- Si3C (space group Pmn21): MS-B86bl mean atomic volume 14.9 Å³ per atom
- HfTiS4 (space group C2/c): hybrid DFT (HSE06) theoretical minimum direct band gap 1.374 eV
- ScPd₂ (space group Fddd): PET-OMat-S (machine-learned potential) (remark: without LO-TO splitting) highest-frequency Γ mode without LO–TO splitting 226 cm^-1
- ordered LiMg₀.₅Cd₀.₅Sb (space group P4̄m2): TASK (remark: doubtful) me* 0.25 mₑ